Simulation summary

NaLiBi2O6 [R32]
functional: GGA-PBEsol
remark: doubtful: the cell and its end members may not have kept one structure
ΔH_mix relative to LiBiO₃ (R3̄c) and NaBiO₃ (R3̄c): 21.99 meV per atom